Calculated properties

crystal  space group  system  functional  thermoelectric power for 10²⁰ electrons/cm³ at 300 K assuming a relaxation time inversely proportional to the density of states [uV/K]  thermoelectric power for 10²⁰ holes/cm³ at 300 K in the DOS scattering model [uV/K]
CsCuPSe3  P21/c  temperature: 300, doping: 20  scattering in proportion to the density of states in r²SCAN with spin-orbit coupling  -78  115